{"formula": "Cs4FeRuO6", "sg": "C2", "xc": "r2SCAN+U", "E_form [eV atom⁻¹]": -1.57}
{"formula": "Lu2CrO6", "sg": "P42/nnm", "xc": "r²SCAN", "E_form [eV atom⁻¹]": -2.96}
{"formula": "Cu3V4WO16", "sg": "P-1", "xc": "r2SCANh", "E_form [eV atom⁻¹]": -2.03}
{"formula": "Sc2B2N", "sg": "R-3m", "xc": "r²SCAN", "E_form [eV atom⁻¹]": -1.37}
{"formula": "Sr3MgIrO6", "sg": "R-3c", "xc": "r²SCAN", "E_form [eV atom⁻¹]": -2.50}
{"formula": "Cu2AlO2", "sg": "P-3m1", "xc": "r²SCAN", "E_form [eV atom⁻¹]": -1.72}
{"formula": "CaTiO2", "sg": "P63/mmc", "xc": "r2SCAN+U", "E_form [eV atom⁻¹]": -2.80}
{"formula": "KCu3O2", "sg": "I41/acd", "xc": "r2SCAN+U", "E_form [eV atom⁻¹]": -0.84}
{"formula": "RbSr10SnSb9", "sg": "Iba2", "xc": "r2SCAN+rVV10", "E_form [eV atom⁻¹]": -1.14}
{"formula": "La3Cu4ScO8", "sg": "P63/mmc", "xc": "r²SCAN", "E_form [eV atom⁻¹]": -2.48}
{"formula": "SnGe", "sg": "F-43m", "xc": "r2SCAN+rVV10", "E_form [eV atom⁻¹]": 0.03}
{"formula": "Cu2CdTiSe4", "sg": "Pmn21", "xc": "HSEsol", "E_form [eV atom⁻¹]": -0.71}
{"formula": "TiSnO3", "sg": "P6322", "xc": "r²SCAN", "E_form [eV atom⁻¹]": -2.54}
{"formula": "Y2O2Se", "sg": "P-3m1", "xc": "r2SCAN+rVV10", "E_form [eV atom⁻¹]": -3.47}
{"formula": "Li4ZnGa2", "sg": "R-3m", "xc": "r²SCAN", "E_form [eV atom⁻¹]": -0.32}
{"formula": "PdPb3Bi2", "sg": "P4/nmm", "xc": "optB86b-vdW", "E_form [eV atom⁻¹]": -0.10}